Relaxed structures from a DFT study of a Si vacancy near the interface of HfO2/SiO2 on Si(110)

They can include metastable forms and reference structures, such as a clean host or a free molecule. Learned potentials proposed many of the starting structures, and made any amorphous part.

A periodic cell (H8Hf68O260Si243, charge -2), relaxed in HSE06:
579
Lattice="10.8885 11.549 0 -10.8885 11.549 0 -0.6497 0.8591 35.8661" pbc="T T T"
Si 2.389 5.83 0.221
Si 2.4 17.417 0.213
Si -2.841 5.981 0.326
Si 1.18 7.895 0.346
Si -4.151 7.951 0.272
Si 6.774 8.017 0.335
Si -8.287 9.84 0.325
Si 2.546 9.852 0.274
Si -2.976 10.03 0.342
Si -4.129 15.514 0.346
Si -2.873 17.551 0.301
Si 1.175 19.469 0.374
Si 8.03 10.042 0.523
Si -4.387 11.918 0.528
Si -2.789 13.596 0.521
Si -8.286 13.658 0.49
Si 2.639 13.677 0.499
Si 6.866 15.46 0.473
Si 1.103 3.908 0.582
Si 1.253 11.78 0.569
Si 6.587 11.912 0.633
Si 1.144 15.477 0.556
Si 8.244 13.55 0.778
Si -9.54 11.723 0.958
Si 3.93 5.959 2.098
Si 3.937 17.509 2.099
Si -5.553 7.889 2.193
Si 5.301 7.899 2.194
Si 3.894 9.796 2.241
Si -1.533 5.978 2.3
Si -0.17 7.919 2.299
Si -6.971 9.756 2.26
Si -1.557 9.853 2.272
Si -5.527 15.617 2.268
Si 5.352 15.617 2.3
Si -1.549 17.516 2.276
Si -0.21 19.478 2.304
Si -0.123 11.72 2.448
Si 5.186 11.748 2.439
Si -5.724 11.751 2.392
Si -1.454 13.642 2.42
Si -6.95 13.747 2.381
Si 3.946 13.719 2.42
Si -0.195 15.593 2.442
Si -1.341 21.567 2.408
Si -0.228 4.03 2.48
Si -1.211 1.919 2.638
Si -10.181 11.796 3.381
Si -8.518 9.951 4.046
Si 2.583 5.986 4.117
Si -8.52 13.575 4.12
Si 2.579 17.544 4.112
Si -2.883 5.989 4.218
Si -4.266 7.881 4.167
Si 1.19 7.892 4.213
Si 6.612 7.893 4.158
Si -2.908 9.81 4.202
Si 2.56 9.794 4.203
Si 8.008 9.784 4.167
Si -4.267 11.733 4.228
Si -2.92 13.663 4.249
Si -4.234 15.621 4.218
Si 6.662 15.612 4.235
Si -2.89 17.54 4.201
Si 1.201 19.457 4.173
Si 1.23 4.079 4.279
Si 1.242 11.734 4.305
Si 6.666 11.723 4.256
Si 2.53 13.709 4.282
Si 7.997 13.675 4.255
Si 1.202 15.641 4.302
Si 10.694 11.746 5.779
Si -5.683 7.936 6.044
Si -7.081 9.852 5.989
Si -7.072 13.646 6.02
Si -1.529 5.97 6.133
Si 3.905 5.974 6.082
Si -0.165 7.887 6.14
Si 5.271 7.881 6.087
Si -1.543 9.807 6.13
Si 3.934 9.81 6.122
Si -5.678 11.744 6.098
Si 5.278 11.744 6.138
Si -5.673 15.564 6.076
Si 5.275 15.615 6.129
Si -1.535 17.549 6.12
Si 3.903 17.528 6.079
Si -0.162 19.461 6.103
Si -1.549 21.378 6.099
Si -1.538 2.106 6.165
Si -0.173 4.045 6.181
Si -0.185 11.74 6.15
Si -1.535 13.678 6.163
Si 3.932 13.682 6.158
Si -0.185 15.62 6.204
Si -9.733 11.741 7.776
Si -2.935 5.995 8.01
Si 2.556 5.953 8.043
Si -4.33 7.904 7.976
Si 1.215 7.899 8.044
Si 6.6 7.891 8.01
Si -8.348 9.844 7.978
Si -2.951 9.812 8.031
Si 2.568 9.819 8.049
Si 7.969 9.808 8.025
Si 1.213 11.742 8.015
Si -4.305 11.75 8.011
Si -8.358 13.654 7.986
Si -4.3 15.584 8.003
Si 6.625 15.597 8.048
Si -2.934 17.517 8.004
Si 2.555 17.521 8.04
Si 1.205 19.46 8.016
Si 1.189 4.038 8.103
Si 6.622 11.749 8.055
Si -2.926 13.672 8.073
Si 2.557 13.681 8.064
Si 7.989 13.676 8.088
Si 1.193 15.601 8.12
Si -0.197 23.277 9.715
Si -0.216 11.727 9.845
Si -1.505 5.998 9.873
Si -5.676 7.896 9.91
Si -0.164 7.916 9.942
Si 5.23 7.88 9.928
Si -1.565 9.816 9.94
Si -5.654 11.751 9.933
Si -7.041 13.673 9.949
Si -1.505 17.538 9.867
Si -0.164 19.462 9.922
Si -1.548 21.372 9.927
Si -1.496 2.112 9.982
Si -0.186 4.07 10.031
Si 3.893 5.928 10.004
Si -7.023 9.835 9.957
Si 3.894 9.822 10.011
Si 5.249 11.751 9.959
Si -1.516 13.667 9.983
Si 3.875 13.685 10.011
Si -5.618 15.563 9.954
Si -0.188 15.616 10.044
Si 5.286 15.58 9.983
Si 3.891 17.482 10.004
Si -9.797 11.73 11.645
Si -4.218 7.88 11.742
Si 1.098 11.73 11.731
Si -2.828 6.001 11.764
Si 6.687 7.878 11.753
Si -4.257 11.765 11.813
Si 6.649 11.767 11.83
Si -8.543 13.711 11.797
Si 2.35 13.714 11.84
Si -4.07 15.563 11.757
Si 6.836 15.569 11.777
Si -2.829 17.537 11.759
Si 1.214 19.411 11.835
Si 1.217 7.862 11.851
Si -8.402 9.843 11.903
Si -2.887 9.825 11.9
Si 2.493 9.838 11.94
Si 8.018 9.827 11.889
Si -2.816 13.601 11.947
Si 8.09 13.602 11.944
Si 2.523 5.935 11.961
Si 2.522 17.487 11.962
Si 1.007 4.065 12.087
Si 1.007 15.614 12.099
Si -5.543 15.639 13.49
Si 5.36 15.646 13.508
Si -5.533 8.005 13.644
Si -5.769 11.97 13.571
Si 5.135 11.973 13.583
Si -7.082 13.883 13.557
Si 3.822 13.887 13.585
Si -0.156 23.258 13.618
Si 5.367 8.004 13.652
Si -6.834 9.911 13.689
Si 4.07 9.914 13.709
Si -0.164 11.704 13.673
Si -0.111 19.328 13.738
Si -1.632 5.988 13.767
Si 4.052 5.999 13.771
Si -0.109 7.78 13.752
Si -1.437 9.683 13.8
Si -1.635 17.534 13.761
Si 4.051 17.547 13.772
Si -1.426 21.237 13.785
Si -1.687 1.892 14.065
Si -0.467 3.983 14.108
Si -1.697 13.443 14.075
Si -0.471 15.534 14.115
O -9.69 11.866 14.609
O 1.19 11.85 14.663
H -5.045 12.198 14.824
H 5.843 12.202 14.845
H -2.613 6.193 14.87
O -4.579 8.349 14.944
H -2.616 17.748 14.863
O 6.32 8.345 14.952
O -7.622 14.326 15.092
O 3.288 14.326 15.121
O 0.789 7.808 15.168
O -2.173 9.334 15.247
O -5.277 15.49 15.162
O 5.624 15.509 15.181
O 0.782 19.345 15.158
O -2.165 20.899 15.234
O 3.497 5.47 15.269
O -7.09 9.676 15.319
O 3.823 9.7 15.341
O 3.498 17.022 15.273
O -2.656 13.018 15.385
O 8.246 13.012 15.377
O 0.206 4.22 15.633
O 0.209 15.768 15.636
Si -6.798 15.57 15.807
Si 4.102 15.582 15.823
Si -3.645 9.23 15.908
Si 7.258 9.234 15.906
O -4.056 10.791 16.12
O 6.84 10.792 16.127
Si -9.657 11.539 16.175
Si 1.224 11.526 16.228
O 0.4 21.71 16.328
O 0.395 10.149 16.39
Si 0.889 8.617 16.547
Si 0.874 20.178 16.523
Si -3.276 12.134 16.612
Si 7.62 12.139 16.609
Si -7.487 9.892 16.845
Si 3.414 9.895 16.864
O -8.215 11.341 16.867
O 2.669 11.334 16.911
O -10.375 12.698 16.983
O 0.502 12.694 17.016
Si -0.162 4.483 17.169
O 2.386 8.667 17.161
Si -0.151 16.044 17.171
O 2.363 20.225 17.158
O -3.723 8.488 17.332
O 7.188 8.488 17.328
O -1.519 5.36 17.351
O -6.854 15.454 17.403
O 4.044 15.474 17.419
O -1.506 16.924 17.352
O -4.348 12.973 17.521
O 6.549 12.982 17.516
O -2.105 11.656 17.633
O 8.791 11.665 17.631
O -0.068 8.015 17.673
O -0.102 19.606 17.651
O -0.477 3.148 18.02
O 1.02 5.242 17.977
O -0.472 14.716 18.03
O 1.036 16.805 17.97
O -6.414 9.9 18.06
O 4.492 9.902 18.075
Si 0.485 1.918 18.374
Si 0.479 13.482 18.395
O -3.845 17.44 18.641
Si -2.26 5.75 18.707
O -3.848 5.889 18.651
Si -2.256 17.304 18.705
O -8.953 13.861 18.995
O 1.933 13.872 19.008
Si -4.364 13.36 19.099
Si 6.523 13.366 19.095
O -1.916 7.327 19.153
Hf -4.036 7.945 19.162
Si -0.414 7.995 19.226
O -1.915 18.88 19.158
Hf -4.035 19.496 19.154
Si -0.42 19.564 19.209
O -3.585 14.73 19.337
O 7.306 14.732 19.344
Hf -7.235 15.26 19.319
Hf 3.653 15.27 19.331
Hf -1.757 11.138 19.479
Hf 9.123 11.147 19.479
O -0.092 1.005 19.62
Si 1.227 5.523 19.577
Si -6.672 9.493 19.626
Si 4.216 9.489 19.636
O -0.099 12.568 19.639
Si 1.239 17.102 19.57
O -6.113 7.921 19.669
O 4.776 7.917 19.667
O -5.871 13.608 19.745
O 5.017 13.616 19.743
O 2.813 5.55 19.799
O 2.824 17.12 19.804
O -3.164 9.632 19.861
O 7.713 9.638 19.853
O 0.589 18.551 19.946
O 0.571 6.965 19.976
O -0.51 9.434 19.961
O -3.607 12.179 19.962
O 7.271 12.179 19.959
O -0.521 20.995 19.959
O -1.902 4.995 20.094
O -8.153 9.804 20.137
O 2.732 9.803 20.134
O -1.906 16.544 20.091
O 0.56 4.356 20.47
O 0.563 15.948 20.469
O -5.878 16.343 20.492
O 5.011 16.342 20.508
Hf -3.901 4.562 20.729
O -5.645 10.162 20.677
O 5.231 10.152 20.701
Hf -3.903 16.11 20.722
O -4.193 6.731 21.018
O -4.193 18.276 21.011
Hf -9.28 13.019 21.064
Hf 1.618 13.014 21.069
O -7.886 14.496 21.117
O 3.006 14.5 21.125
Hf 4.499 6.653 21.419
Hf 4.494 18.204 21.422
O -1.848 11.292 21.523
O 9.031 11.299 21.526
Hf -3.973 10.771 21.574
Hf 6.912 10.769 21.573
O -7.72 12.034 21.79
O 3.182 12.034 21.792
Hf -0.794 4.663 21.923
Hf -0.794 16.235 21.923
O 3.098 7.974 22.024
O -10.172 11.2 21.99
O 0.729 11.202 21.989
Hf -6.299 13.652 21.972
Hf 4.596 13.656 21.975
O 3.091 19.524 22.032
O -1.343 7.464 22.111
Hf -8.403 10.002 22.143
Hf 2.497 10.002 22.145
O -4.503 14.62 22.062
O 6.393 14.619 22.07
O -1.339 18.998 22.099
Hf -0.893 9.445 22.23
Hf -0.9 20.988 22.22
O -2.811 5.038 22.524
O -2.818 16.587 22.527
O -3.106 9.22 22.578
O -5.228 12.004 22.623
O 5.673 12.012 22.631
O -3.104 20.758 22.553
O -1.438 2.885 22.706
O -1.428 14.45 22.698
O 1.017 2.152 22.83
O 3.407 5.585 22.793
Hf -3.155 7.135 22.813
O 1.026 13.705 22.826
O 3.404 17.138 22.799
Hf -3.154 18.683 22.808
O 0.956 8.79 22.944
O 0.945 20.336 22.943
O 0.524 5.559 22.976
O 0.525 17.11 22.992
O -5.283 7.407 23.111
O 5.61 7.406 23.104
Hf -0.743 12.438 23.242
Hf 10.141 12.429 23.251
Hf 1.788 6.983 23.449
Hf 1.784 18.536 23.458
O -7.13 14.441 23.716
O 3.766 14.447 23.718
Hf -3.305 14.469 23.747
O -7.1 10.024 23.762
O 3.805 10.027 23.762
Hf 7.579 14.464 23.765
O -1.1 10.5 23.891
O 8.25 12.544 23.923
O -2.644 12.552 23.882
O -1.118 22.031 23.888
O -4.908 16.244 24.457
O 5.982 16.241 24.459
Hf -6.874 16.389 24.532
Hf 4.017 16.395 24.536
Hf -6.01 8.495 24.635
Hf 4.889 8.496 24.629
O -4.605 10.124 24.645
O 6.307 10.125 24.643
Hf -5.913 11.681 24.582
Hf 5 11.682 24.59
Hf -8.976 13.839 24.748
Hf 1.928 13.841 24.744
O -2.558 6.722 24.757
O 3.342 7.122 24.828
O -4.828 13.423 24.804
O 6.062 13.431 24.821
O -2.551 18.317 24.761
O 3.332 18.663 24.842
O -10.686 12.688 25.023
O 0.218 12.695 25.011
O 2.095 4.272 25.275
O -7.749 12.331 25.266
O 3.162 12.33 25.271
O 2.097 15.824 25.271
O 0.699 6.792 25.358
Hf -2.607 10.523 25.427
Hf 8.299 10.545 25.446
O 0.686 18.355 25.375
O -2.933 15.082 25.644
O -2.934 3.53 25.66
Hf -3.745 5.453 26.025
O -5.028 7.091 26.012
O -1.202 9.182 25.99
Hf -3.727 17.008 26.015
O -5.02 18.639 26.006
O -1.137 20.798 26.049
Hf -1.08 7.31 26.121
Hf -1.079 18.909 26.138
O -1.964 12.007 26.469
O 8.903 12.03 26.514
O -6.389 9.229 26.605
O 4.516 9.236 26.603
O -5.634 11.806 26.643
O 3.899 5.417 26.654
O 5.293 11.813 26.655
Hf -4.443 13.907 26.745
O 3.9 16.96 26.663
Hf 1.762 5.673 26.815
Hf 6.464 13.897 26.773
Hf 1.762 17.221 26.813
O -9.283 13.597 26.903
O 1.62 13.599 26.893
O 7.376 9.832 27.092
O -3.526 9.86 27.097
Hf -10.974 12.078 27.09
Hf -0.072 12.069 27.056
O -6.471 14.118 27.215
O 4.431 14.108 27.239
O -2.294 6.125 27.332
O -2.288 17.69 27.324
O -9.145 10.839 27.389
O 1.751 10.834 27.386
Hf -7.627 12.354 27.43
Hf 3.271 12.353 27.429
O -4.649 15.837 27.407
O 6.233 15.832 27.421
Hf -6.438 7.336 27.478
Hf 4.465 7.338 27.469
O 0.161 4.669 27.586
O 2.455 7.542 27.607
O 0.159 16.229 27.587
O 2.44 19.087 27.624
Hf -5.182 10.204 27.929
Hf 5.727 10.2 27.931
O -0.109 7.41 27.976
O -0.131 18.985 28.003
Hf 1.128 9.036 28.284
Hf 1.115 20.602 28.302
Hf -6.473 15.741 28.44
O -0.411 1.776 28.513
O 2.477 4.556 28.48
O -0.48 10.452 28.494
O -4.027 13.188 28.502
O -0.41 13.312 28.478
Hf 4.413 15.733 28.462
O 2.474 16.096 28.48
O 6.882 13.24 28.559
O -0.442 22.064 28.593
Hf 1.057 3.053 28.735
Hf 1.047 14.599 28.723
O -5.56 8.505 28.949
O 5.348 8.503 28.945
Hf -1.112 5.661 28.994
O -6.588 11.443 29.026
O 4.306 11.439 29.021
Hf -1.112 17.234 28.997
O -5.978 17.619 29.037
O 4.9 17.616 29.049
O -8.241 13.379 29.282
O 2.644 13.379 29.275
O -2.59 4.563 29.73
O -2.812 11.307 29.673
O 8.073 11.313 29.691
O -2.628 16.184 29.739
Si -1.349 10.656 29.86
Si -1.352 22.226 29.94
Si -3.551 12.716 29.96
Si 7.337 12.717 30.007
O 1.755 8.944 30.082
O 0.201 15.903 30.141
O 1.759 20.517 30.095
O 0.224 4.356 30.155
O -6.19 14.848 30.325
O -1.639 9.199 30.394
O 4.679 14.847 30.366
O -1.656 20.739 30.375
O -1.181 6.756 30.629
Hf -6.765 12.693 30.621
Hf 4.115 12.69 30.613
O -2.538 13.758 30.63
O -1.157 18.308 30.65
Hf -5.539 7.225 30.666
Hf 5.366 7.224 30.657
O 8.354 13.714 30.744
O -0.438 11.514 30.87
O 6.035 12.449 30.912
O -4.838 12.462 30.89
O -3.674 7.588 31.022
O -3.661 19.12 31.043
Si -2.685 3.737 31.109
Si -2.707 15.303 31.083
O -0.533 23.048 31.056
Si -2.111 7.917 31.228
Si -2.099 19.466 31.238
O -6.895 8.407 31.406
O 4.001 8.402 31.386
Si 2.408 8.485 31.512
Si 2.401 20.056 31.529
O 0.438 13.882 31.64
O 0.444 2.325 31.654
Si 0.082 3.91 31.73
Si 0.064 15.465 31.718
Si -5.688 15.592 31.735
O -6.043 17.141 31.71
O 4.837 17.144 31.731
Si 5.211 15.598 31.767
O 1.817 7.042 31.932
O -4.09 15.454 31.887
O 6.813 15.493 31.882
O 1.793 18.616 31.937
O -1.467 4.112 32.126
O 3.312 11.776 32.138
Si -0.204 12.464 32.142
O -1.488 15.646 32.113
O -7.534 11.765 32.159
Si -11.062 12.49 32.272
O 1.142 4.664 32.675
O 1.999 9.526 32.657
O 1.12 16.226 32.663
O 1.999 21.101 32.674
O -1.918 8.3 32.781
O -6.458 14.643 32.818
O -1.892 19.882 32.778
O -1.588 12.666 32.939
O 4.505 14.648 32.888
O 0.887 11.806 33.108
Si 1.306 6.2 33.208
Si -8.545 11.039 33.203
Si 2.296 11.031 33.158
O -9.926 11.86 33.201
O 9.472 12.781 33.238
Si 1.289 17.761 33.207
O -0.178 6.613 33.647
O -0.191 18.163 33.667
Si -1.303 7.654 34.11
Si -1.295 19.237 34.117
O 2.272 6.421 34.5
Si -1.906 12.705 34.522
Si -6.541 14.594 34.46
Si 4.484 14.576 34.529
O 2.27 17.978 34.49
O 2.748 10.929 34.713
O -8.092 10.913 34.754
Si 9.06 12.685 34.797
O -2.445 6.856 34.914
H -5.699 8.778 34.943
O -2.684 11.334 34.91
O -2.728 14.042 34.929
O -8.087 14.583 34.917
O -5.78 15.948 34.946
O -2.46 18.455 34.905
O -0.611 8.811 35.001
H 5.265 8.914 34.976
O 8.183 11.332 34.988
O -5.838 13.233 34.993
O 2.936 14.605 35.001
O 5.287 15.898 35.02
O -0.585 20.386 34.996
O 5.17 13.211 35.067
O -0.479 12.817 35.228
O 8.265 14.053 35.151
H -0.459 4.614 35.28
H -0.434 16.157 35.271
O -0.586 1.067 35.803
